DFT results

L12 Pt3Sn [Pm-3m], (111) surface, 6.9 Å film by mTASK → work function Φ 4.77 eV
Rb2LaBiSe4 [P2/m, #10] by r2SCAN → lattice parameter along the a axis 7.606 angstrom, b 4.398 angstrom, lattice parameter c 8.362 angstrom
BaSr2RuSb2O6 [P3m1, #156] by PBEsol (remark: doubtful: the cell and its end members may not have kept one structure) → ΔE_mix vs. P-3m1 Ba3RuSb2O6 and P-3m1 Sr3RuSb2O6 0.932 meV per atom
InPd4Bi3 [Imm2, #44] by PBEsol → bulk modulus 105 GPa
CaZnGe(11-20) surface [P63/mmc, #194], 8.5-Å-thick slab by PBEsol (remark: doubtful: the gap is so narrow that the bands may be crossed or inverted) → calculated lowest direct bandgap 0.022 eV
δ-lithium aluminate(110) surface, 8.2-Å-thick slab by HSE06 → calculated lowest direct bandgap 5.321 eV
La2IrPt3Ga4 [P-4m2, #115], neutral Ga_i, 30 atoms/cell by BEEF-vdW → density of states within about 0.4 eV of the Fermi energy 0.525 states/eV per atom
Sr4RhAg2 [C2/m] by SOGGA → calculated bandgap 0.00 eV